{"formula": "pristine W(110)", "case": "reaction HfCp(NMe2)3 → C11H22HfN3* + H* (by C-H scission; HfCp(NMe2)3 = (cyclopentadienyl)tris(dimethylamido)hafnium) at a full inhibitor layer of bis(dimethylamino)dimethylsilane (bound by SiMe2(NMe2)2 → SiC4H12N* + C2H6N*; 1.3 per nm²), less one molecule per cell,, cell footprint 1.48 nm², gas pressure set to 10 Pa", "xc": "transition-state theory on rev-vdW-DF2//r2SCAN+rVV10", "remark": "not checked against measurements; an unconfirmed saddle; assumes that the H is carried off; with estimated vibrations", "lg(r_net / s⁻¹) per site, competing pathways excluded, T = 150 °C": 4.1, "lg(r_net / s⁻¹) per site, competing pathways excluded, T = 250 °C": 4.1, "lg(r_net / s⁻¹) per site, competing pathways excluded, T = 350 °C": 3.9}
{"formula": "amorphous SiO2 with 4.1 OH per nm²", "case": "reaction O-H* + Si2Cl6 → O-Si(SiCl3)Cl2* + HCl, 1.45 nm² cell, gas at 10 Pa", "xc": "transition-state theory on rev-vdW-DF2//r2SCAN+rVV10", "remark": "this method missed its lab check on sticking probabilities; one patch of a glass that a learned potential made; the saddle may be that of another motion; the slab has a lower form", "lg(r_net / s⁻¹) per site, competing pathways excluded, T = 150 °C": -3.8, "lg(r_net / s⁻¹) per site, competing pathways excluded, T = 250 °C": -3.4, "lg(r_net / s⁻¹) per site, competing pathways excluded, T = 350 °C": -3.1, "lg(r_net / s⁻¹) per site, competing pathways excluded, T = 450 °C": -2.9}
{"formula": "pristine Cu(111)", "case": "reaction phenol → OPh* + H* (by O-H scission), cell footprint 0.88 nm², gas pressure set to 10 Pa", "xc": "transition-state theory on r2SCAN+rVV10", "remark": "this method missed its lab check on sticking probabilities; assumes that the H is carried off", "lg(r_net / s⁻¹) per site, competing pathways excluded, T = 150 °C": 4.0, "lg(r_net / s⁻¹) per site, competing pathways excluded, T = 250 °C": 3.3, "lg(r_net / s⁻¹) per site, competing pathways excluded, T = 350 °C": 2.8, "lg(r_net / s⁻¹) per site, competing pathways excluded, T = 450 °C": 2.4}
{"formula": "bare Ru(0001)", "case": "reaction Ru(tmm)(CO)3 → Ru(tmm)(CO)2* + CO* (Ru(tmm)(CO)3 = tricarbonyl(trimethylenemethane)ruthenium) at a full inhibitor layer of ethanethiol (bound by EtSH → C2H5S* + ½ H2; 6.3 per nm²), 1.57 nm² cell, gas at 10 Pa", "xc": "transition-state theory on r2SCAN+rVV10", "remark": "not checked against measurements; a higher saddle may lie on the way; a spectator ligand has slipped on or left its metal; an unconfirmed saddle; the inhibitors move aside, over an unknown barrier; the product can fall back, so it assumes a further step that takes 1 s; with estimated vibrations", "lg(r_net / s⁻¹) per site, competing pathways excluded, T = 150 °C": -37.2, "lg(r_net / s⁻¹) per site, competing pathways excluded, T = 250 °C": -32.9, "lg(r_net / s⁻¹) per site, competing pathways excluded, T = 350 °C": -29.9}
{"formula": "β-Si3N4(0001) with 6.0 OH/nm² and 6.0 NH/nm²", "case": "reaction C4H12NSi* + H2O → C4H13NOSi + H* at a full inhibitor layer of bis(dimethylamino)dimethylsilane (bound by SiMe2(NMe2)2 + H* → SiC4H12N* + C2H7N; 2.0 per nm²), cell footprint 1.50 nm², gas pressure set to 10 Pa", "xc": "transition-state theory on HSE06-D3(BJ)//r2SCAN+rVV10", "remark": "r2SCAN+rVV10 missed its lab check on layers' densities and losses; the slab has a lower form", "lg(r_net / s⁻¹) per site, competing pathways excluded, T = 150 °C": -14.9, "lg(r_net / s⁻¹) per site, competing pathways excluded, T = 250 °C": -12.2, "lg(r_net / s⁻¹) per site, competing pathways excluded, T = 350 °C": -10.3, "lg(r_net / s⁻¹) per site, competing pathways excluded, T = 450 °C": -9.0}
{"formula": "pristine TiN(100)", "case": "reaction Ru(EtCp)2 → C14H17Ru* + H* (by C-H scission, on the surface's metal atoms; Ru(EtCp)2 = bis(ethylcyclopentadienyl)ruthenium) at a full inhibitor layer of acetic acid (bound by AcOH → C2H3O2* + ½ H2; 5.6 per nm²), cell footprint 1.78 nm², gas pressure set to 10 Pa", "xc": "transition-state theory on optB88-vdW//r2SCAN+rVV10", "remark": "not checked against measurements; from a constrained structure, not a true saddle; the final products' energy is unknown; with estimated vibrations", "lg(r_net / s⁻¹) per site, competing pathways excluded, T = 150 °C": -29.2, "lg(r_net / s⁻¹) per site, competing pathways excluded, T = 250 °C": -23.8, "lg(r_net / s⁻¹) per site, competing pathways excluded, T = 350 °C": -20.1}
{"formula": "amorphous Al2O3 with 7.2 OH per nm²", "case": "reaction Mo(CO)6 → Mo(CO)5* + CO at a full inhibitor layer of ethanol (bound by EtOH + OH* → C2H5O* + H2O; 5.4 per nm²), less one molecule per cell,, 1.11 nm² cell, gas at 10 Pa", "xc": "transition-state theory on ωB97M-V//r2SCAN+rVV10", "remark": "not checked against measurements; an unconfirmed saddle; one patch of a glass that a learned potential made; the separated products may be too high; the slab has a lower form; with estimated vibrations", "lg(r_net / s⁻¹) per site, competing pathways excluded, T = 150 °C": -31.3, "lg(r_net / s⁻¹) per site, competing pathways excluded, T = 250 °C": -25.4, "lg(r_net / s⁻¹) per site, competing pathways excluded, T = 350 °C": -21.3}
{"formula": "amorphous HfO2 film surface with an areal OH density of 6.7/nm²", "case": "reaction O-H* + Ru(tmm)(CO)3 → O-Ru(CO)3(tmm·H)* (Ru(tmm)(CO)3 = tricarbonyl(trimethylenemethane)ruthenium) at a full inhibitor layer of butylphosphonic acid (bound by BuPO3H2 + OH* → PC4H10O3* + H2O; 3.3 per nm²), cell footprint 1.19 nm², gas pressure set to 10 Pa", "xc": "transition-state theory on ωB97M-V//r2SCAN+rVV10", "remark": "not checked against measurements; a higher saddle may lie on the way; from a constrained structure, not a true saddle; one patch of a glass that a learned potential made; the product can fall back, so it assumes a further step that takes 1 s; with estimated vibrations", "lg(r_net / s⁻¹) per site, competing pathways excluded, T = 150 °C": -27.4, "lg(r_net / s⁻¹) per site, competing pathways excluded, T = 250 °C": -22.5, "lg(r_net / s⁻¹) per site, competing pathways excluded, T = 350 °C": -19.3}
{"formula": "bare Mo(110)", "case": "reaction C6H9* + H2O → hexyne + OH* at a full inhibitor layer of 3-hexyne (bound by hexyne → C6H9* + ½ H2; 3.3 per nm²), 1.54 nm² cell, gas at 10 Pa", "xc": "transition-state theory on optB88-vdW//r2SCAN+rVV10", "remark": "r2SCAN+rVV10 missed its lab check on layers' densities and losses; the loss may only thin the layer", "lg(r_net / s⁻¹) per site, competing pathways excluded, T = 150 °C": -3.4, "lg(r_net / s⁻¹) per site, competing pathways excluded, T = 250 °C": -1.2, "lg(r_net / s⁻¹) per site, competing pathways excluded, T = 350 °C": 0.2, "lg(r_net / s⁻¹) per site, competing pathways excluded, T = 450 °C": 0.9}
{"formula": "Si0.5Ge0.5(100)-(2×1):Cl (1 Cl per dimer atom)", "case": "reaction Cl* + Si2H6 → SiH3* + SiH3Cl, cell footprint 1.22 nm², gas pressure set to 10 Pa", "xc": "transition-state theory on optB88-vdW//r2SCAN+rVV10", "remark": "r2SCAN+rVV10 missed its lab check on sticking probabilities; a lower, reacted state exists; one random arrangement of the alloy; with estimated vibrations", "lg(r_net / s⁻¹) per site, competing pathways excluded, T = 150 °C": -16.5, "lg(r_net / s⁻¹) per site, competing pathways excluded, T = 250 °C": -13.3, "lg(r_net / s⁻¹) per site, competing pathways excluded, T = 350 °C": -11.0, "lg(r_net / s⁻¹) per site, competing pathways excluded, T = 450 °C": -9.4}
{"formula": "clean C54-TiSi2(001) surface", "case": "reaction [C4H9O3P]H* + MoCl5 → [C4H9O3P]MoCl4* + HCl at a full inhibitor layer of butylphosphonic acid (bound by BuPO3H2 → PC4H10O3* + H*; 3.8 per nm²), cell footprint 1.57 nm², gas pressure set to 10 Pa", "xc": "transition-state theory on optB88-vdW//r2SCAN+rVV10", "remark": "not checked against measurements; each molecule is taken to wait as the bound ion; from a constrained structure, not a true saddle; the adsorbed precursor is ionized, so this holds only at about one per cell; the constraint may raise the top; the products lie above the transition state; the separated products may be too high; the slab has a lower form; with estimated vibrations", "lg(r_net / s⁻¹) per site, competing pathways excluded, T = 250 °C": -2.7, "lg(r_net / s⁻¹) per site, competing pathways excluded, T = 400 °C": 0.4, "lg(r_net / s⁻¹) per site, competing pathways excluded, T = 550 °C": 0.9}